Q: What does HSE06 on r2SCAN+rVV10 geometries give for Be in place of Al at the 180° domain wall on (10-10) in wurtzite AlN (the zigzag inversion boundary IDB*, charge -1, one defect per 185 Å² of wall) (remark: not checked against measurements; uncorrected for its images' field, which can attract the wall)?
A: The trapping energy of the defect at the domain wall, positive if attractive is 0.158 eV and the unsigned energy difference of the defect between the two domains is 0.000 eV.

Task: estimate the ωB97M-V//ωB97X-D3(BJ) result for the gas-phase dissociation Si(CH2Ph)F3⁺ → SiF3⁺ + CH2Ph (remark: not checked against measurements).
Answer: ΔE_diss(0 K) 4.07 eV

Q: What does ωB97M-V//ωB97X-D3(BJ) give for gaseous Te(NEtMe) (name: (ethylmethylamido)tellurium) (remark: not checked against measurements; a ground state's spin is unsure; spin-contaminated)?
A: The adiabatic ionization energy is 7.41 eV.

Q: What does transition-state theory on rev-vdW-DF2//r2SCAN+rVV10 give for the reaction [C5H7O2]* + HfI4 → I* + [C5H7O2]HfI3* at a full inhibitor layer of acetylacetone (enol) (bound by Hacac → C5H7O2* + ½ H2; 2.7 per nm²) on clean W(110) surface (1.48 nm² supercell, gas pressure 10 Pa) (remark: not checked against measurements; the product can fall back, so it assumes a further step that takes 1 s; with estimated vibrations)?
A: The log₁₀ of the net reaction rate per surface site (s⁻¹) at 150 °C, side reactions ignored is -15.8, the log₁₀ of the net reaction rate per surface site (s⁻¹) at 250 °C, side reactions ignored is -13.8 and the log₁₀ of the net reaction rate per surface site (s⁻¹) at 350 °C, side reactions ignored is -13.7.

Task: estimate the PBE0-D3(BJ)//ωB97X-D3(BJ) result for the gas-phase bond fission of ReO2H yielding ReO2 + H (remark: not checked against measurements; a ground state's spin is unsure).
Answer: bond dissociation energy at 0 K 3.21 eV

Q: What does r2SCAN+rVV10 give for iPrOH adsorbed on amorphous SiO2 with 2.1 OSiMe3 and 2.1 OH per nm² (molecular adsorption, coverage 0.69 nm⁻²) (remark: distant slab atoms move, so it may depend on the cell's size; one small patch, and a learned potential made the glass; the surface is metastable, as it has a lower form)?
A: The shortest H-bond distance r(H···O), surface-donated is 1.63 Å, the largest C-O bond length change upon adsorption is 0.013 Å and the largest O-H bond length change upon adsorption is 0.012 Å.

Q: What does RPBE//rev-vdW-DF2 give for CHCHCHCCH dissociation into CHCHCCH and CH on the Si-terminated (011) surface of IrSi (lattice axes b < a < c) (remark: not checked against measurements)?
A: The ΔE_r (each adsorbed species calculated separately) is 0.70 eV.

Q: What does LAK on r2SCAN geometries give for an O atom (bonded to 2 Ga and 1 Zn at 1.84 to 2.01 Å) in amorphous In-Ga-Zn-O (In:Ga:Zn = 1:1:2) (undefected host, quenched structure no. 4) (remark: such values missed their lab check; a learned potential made the glass)?
A: The ¹⁷O quadrupolar coupling constant C_Q is 3.65 MHz.

Q: What does RPBE give for the Σ9 (221)[1-10] symmetric tilt grain boundary in rock-salt TiN (remark: not checked against measurements)?
A: The W_sep (work of separation) is 2.31 J m⁻².

Q: What does HSE06 on r2SCAN geometries give for a Zn atom (bonded to 4 O at 1.87 to 2.12 Å) in amorphous InGaZnO4 quenched at 270 K/ps (undefected host, quenched structure no. 5) (remark: such values missed their lab check; a learned potential made the glass)?
A: The ⁶⁷Zn NQCC (C_Q) is 31.2 MHz.

Q: What does DFT-HSE06 give for C-site N paired with a Si-site vacancy in 3C-CSi in F-43m, No. 216 (3C polytype, q = 0, S = 3/2, near-C3v symmetry) (remark: a state with opposed spins is lower; not HSE06's ground state)?
A: The summed spin population Σρ(C) is 2.79 electrons, the summed spin population Σρ(N) is 0.06 electrons and the summed spin population Σρ(Si) is 0.15 electrons.

Q: What does RPBE//rev-vdW-DF2 give for cyclo[C(C(C)(CH2))CHCC(C)CHCH] adsorbed on Ru(10-11) (remark: the same calculation in rev-vdW-DF2 missed its lab check)?
A: The E_f (vs. CH4(g), H2(g)) is 13.02 eV.

Task: estimate the scalar-relativistic CCSD(T) result for an isolated Mo⁰–I⁰ atom pair (lowest-energy state found, separate α and β spatial orbitals) (remark: unlike r2SCAN's).
Answer: net unpaired electron count at an internuclear distance of 1.2 Å 1 and net unpaired electron count at an internuclear distance of 1.6 Å 3

Task: estimate the ωB97M-V//r2SCAN+rVV10 result for the reaction NH3(g) + CH3* → NH2* + CH4(g) (exchange with a surface group; the molecule's H atom bonds to the surface group's C atom, and the rest of the molecule stays on the surface) at a surface Sc atom next to Ga on GaN(0001) with H background coverage around the reaction site (three-quarters of the surface atoms H-terminated, an adjacent Ga among them, A = 1.05 nm² per cell) (remark: not checked against measurements).
Answer: adsorption energy prior to reaction, negative for binding -2.05 eV, E(separated products) − E(separated reactants) -2.22 eV, reaction energy excluding product desorption (separated reactants to adsorbed products) -2.57 eV and desorption energy of the gaseous product 0.35 eV

Task: estimate the DD-r2SCAN result for O-site N paired with a Mg-site vacancy in periclase (MgO) (ground-state configuration in each charge state) (remark: not checked against measurements).
Answer: V_rel (q = -1, E_F = VBM) 5.1 Å^3 and V_rel (q = -1, E_F = CBM) -5.3 Å^3

Q: What does ωB97M-V//ωB97X-D3(BJ) give for gas-phase bond cleavage of the ReF cation yielding Re + F⁺ (remark: not checked against measurements; includes a large, rough spin-orbit shift)?
A: The ΔE_diss(0 K) is 13.48 eV.

Q: What does r2SCAN+rVV10 + SOC give for Zn substitutional at the In site of freestanding single-layer InSe (remark: such values missed their lab check)?
A: The (+1/0) defect level above the top of the valence band is 0.23 eV, the (+1/0) defect level below the bottom of the conduction band is 1.82 eV, the ε(+1/0) vs. vacuum is -6.01 eV, the (0/-1) defect level above the top of the valence band is 0.87 eV, the (0/-1) defect level below the bottom of the conduction band is 1.18 eV and the ε(0/-1) vs. vacuum is -5.37 eV.

Q: What does ωB97M-V//ωB97X-D3(BJ) give for gaseous ZrCl2(OEt) (name: dichloro(ethoxo)zirconium)?
A: The Zr 4d weight in the hole orbital created by vertical ionization is 68 %, the Zr 5s weight in the hole orbital created by vertical ionization is 27 %, the vacated-MO fraction outside the free atoms' occupied AO shells (vertical ionization) is 4 % and the root-mean-square (RMS) radius of the orbital from which the electron is removed in vertical ionization is 1.6 Å.

Task: estimate the ωB97M-V//r2SCAN+rVV10 result for the reaction Hf(OCH3)* + 3 F* → Hf vacancy + HfF3(OCH3)(g) at a top Hf atom (originally bonded to 6 F) on HfF4(100) (1.52 nm² cell) (remark: not checked against measurements).
Answer: energy cost of releasing the etch product from the surface into the gas phase 4.08 eV

Q: What does ωB97M-V//ωB97X-D3(BJ) give for the gas-phase dissociative electron attachment e⁻ + Y(EtCp)2 → Y(EtCp)⁻ + EtCp (remark: not checked against measurements)?
A: The thermochemical threshold E_th(0 K) is 3.77 eV.

Q: What does B3LYP-D4/C-PCM give for the second transition state in the aqueous cleavage of the Si-O bond of SiF2-O in the ring SiF2O(SiH2O)4 (a cluster model of SiO2) by F⁻ (3 further explicit waters, etchant at 1 mol/L, associative path; at this point: Si-O forms)?
A: The silicon–oxygen separation along the bond to the leaving group is 1.663 Å, the modulus of the imaginary frequency ω_i is 83 cm^-1, the Si-O distance (forming bond) is 2.900 Å and the entering group–reaction centre–leaving group angle is 177 °.

Q: What does RPBE//rev-vdW-DF2 give for the surface step CH2CHCHCH* + O* → CH2CHCHC* + OH* on the (111) face of rhodium?
A: The E_TS − E_IS, with the reactants adsorbed separately as the initial state is 1.34 eV.

Q: What does DD-PBE0 give for an O vacancy in amorphous In-Ga-Zn oxide (In:Ga:Zn = 2:3:1) (174-atom sample no. 7, Fermi level at the conduction band minimum, against ½O2) (remark: a learned potential made the glass; not checked against measurements; a lower path may be missing)?
A: The E_f + E_m (lowest formation energy, long-range migration barrier), q = +2 is 4.55 eV.

Task: estimate the transition-state theory on r2SCAN+rVV10 result for bis(tert-butylimido)bis(dimethylamido)molybdenum adsorbed on amorphous WO3 with 4.1 × 10¹⁴ OH/cm² (model of W native oxide) (1.46 nm² surface unit cell) (remark: not checked against measurements; one patch of a glass that a learned potential made).
Answer: activation energy of non-dissociative desorption at 250 °C (Arrhenius) 1.39 eV, log10 of the pre-exponential factor for molecular desorption in s⁻¹ at 250 °C 21.8, log10 k_des (k_des in s⁻¹) for desorption of the intact molecule at 150 °C 5.2, log10 k_des (k_des in s⁻¹) for desorption of the intact molecule at 250 °C 8.4, log10 k_des (k_des in s⁻¹) for desorption of the intact molecule at 350 °C 10.5 and log10 k_des (k_des in s⁻¹) for desorption of the intact molecule at 450 °C 12.0